{"compound": "K2NbRuO6", "space_group": "P4/mmm, #123", "method": "MACE-MPA-0 (machine-learned potential)", "polycrystalline shear modulus in the Voigt-Reuss-Hill approximation [GPa]": 85.60, "Young's modulus E in the Hill approximation [GPa]": 218.0, "ν_VRH": 0.273, "v_L (polycrystal) [km s⁻¹]": 7.598, "v_t (polycrystal) [km s⁻¹]": 4.244, "θ_D^el [K]": 600.3}
{"compound": "CsBe2Cl5", "space_group": "C2", "method": "r²SCAN", "polycrystalline shear modulus in the Voigt-Reuss-Hill approximation [GPa]": 9.42, "Young's modulus E in the Hill approximation [GPa]": 23.01, "ν_VRH": 0.221, "v_L (polycrystal) [km s⁻¹]": 3.150, "v_t (polycrystal) [km s⁻¹]": 1.885, "θ_D^el [K]": 210.5}
{"compound": "CaInSe2", "space_group": "P4/mmm", "method": "PET-OMAD-S (machine-learned potential)", "polycrystalline shear modulus in the Voigt-Reuss-Hill approximation [GPa]": 21.83, "Young's modulus E in the Hill approximation [GPa]": 57.13, "C11 [GPa]": 82.52, "C12 [GPa]": 40.78, "C13 [GPa]": 26.77, "C33 [GPa]": 93.65}
{"compound": "Ba4PCl5", "space_group": "Immm, #71", "method": "PBEsol", "polycrystalline shear modulus in the Voigt-Reuss-Hill approximation [GPa]": 12.97, "Young's modulus E in the Hill approximation [GPa]": 33.62, "ν_VRH": 0.296, "v_L (polycrystal) [km s⁻¹]": 3.505, "v_t (polycrystal) [km s⁻¹]": 1.886}
{"compound": "AuCdGaTe3", "space_group": "Cm, #8", "method": "PBEsol", "polycrystalline shear modulus in the Voigt-Reuss-Hill approximation [GPa]": 16.96, "Young's modulus E in the Hill approximation [GPa]": 45.61, "ν_VRH": 0.345, "v_L (polycrystal) [km s⁻¹]": 3.251, "v_t (polycrystal) [km s⁻¹]": 1.581, "θ_D^el [K]": 168.2}
{"compound": "BaSrRu4P4", "space_group": "Cmmm", "method": "MACE-MPA-0 (machine-learned potential)", "polycrystalline shear modulus in the Voigt-Reuss-Hill approximation [GPa]": 46.36, "Young's modulus E in the Hill approximation [GPa]": 120.5, "Γ-point frequency of the computational cell's topmost phonon branch [cm^-1]": 385.3, "mixing energy relative to BaRu2P2 and SrRu2P2 in the I4/mmm structure [meV/atom]": 10.77, "ν_VRH": 0.299, "v_L (polycrystal) [km s⁻¹]": 5.017}
{"compound": "KAgMgSeS", "space_group": "P-1, #2", "method": "PBEsol", "polycrystalline shear modulus in the Voigt-Reuss-Hill approximation [GPa]": 6.87, "Young's modulus E in the Hill approximation [GPa]": 18.36, "ν_VRH": 0.337, "v_L (polycrystal) [km s⁻¹]": 2.771, "v_t (polycrystal) [km s⁻¹]": 1.375}
{"compound": "In4Sb3Se", "space_group": "I-42m, #121", "method": "SevenNet-0 (machine-learned potential)", "polycrystalline shear modulus in the Voigt-Reuss-Hill approximation [GPa]": 8.41, "Young's modulus E in the Hill approximation [GPa]": 23.25, "C11 [GPa]": 42.72, "C12 [GPa]": 28.66, "C13 [GPa]": 27.71, "C33 [GPa]": 43.80}
{"compound": "In4Ge2TeS", "space_group": "I-4, #82", "method": "PBEsol", "polycrystalline shear modulus in the Voigt-Reuss-Hill approximation [GPa]": 19.71, "Young's modulus E in the Hill approximation [GPa]": 51.65, "Γ-point frequency of the computational cell's topmost phonon branch [cm^-1]": 238.8, "mixing energy relative to In2GeTe and In2GeS in the I-42d structure [meV/atom]": 14.66, "ν_VRH": 0.310, "v_L (polycrystal) [km s⁻¹]": 3.669}
{"compound": "Al2InGaAsSb3", "space_group": "Amm2, #38", "method": "PET-MAD-S 1.6 (machine-learned potential)", "polycrystalline shear modulus in the Voigt-Reuss-Hill approximation [GPa]": 26.11, "Young's modulus E in the Hill approximation [GPa]": 66.68, "ν_VRH": 0.277, "Vickers hardness (empirical model) [GPa]": 3.942, "v_L (polycrystal) [km s⁻¹]": 4.177, "v_t (polycrystal) [km s⁻¹]": 2.320}
{"compound": "Sr2SiO4", "space_group": "P21/m", "method": "PBEsol", "polycrystalline shear modulus in the Voigt-Reuss-Hill approximation [GPa]": 26.23, "Young's modulus E in the Hill approximation [GPa]": 69.49, "ν_VRH": 0.325, "v_L (polycrystal) [km s⁻¹]": 4.822, "v_t (polycrystal) [km s⁻¹]": 2.457}
{"compound": "CuAu-ordered copper indium sulfide", "method": "LDA", "polycrystalline shear modulus in the Voigt-Reuss-Hill approximation [GPa]": 28.14, "Young's modulus E in the Hill approximation [GPa]": 75.99, "energy per atom referenced to the I-42d structure [meV/atom]": 2.02, "ν_VRH": 0.350, "v_L (polycrystal) [km s⁻¹]": 4.940, "v_t (polycrystal) [km s⁻¹]": 2.373}